DFT results

Ge3SnHf2O9 (P4/mmm, no. 123), at 1.5 GPa / CHGNet 0.3.0 (machine-learned potential) / atomic volume: 13.5 A^3/atom
RbPbBr3 (Pnma, no. 62) / HSE06@PBE / theoretical band gap: 3.58 eV